{"compound": "Ta5N6", "space_group": "P63/mcm", "system": "interstitial V", "method": "optB86b-vdW on r2SCAN geometries", "remark": "not checked against measurements", "solution energy (against bulk V) [eV]": 0.95}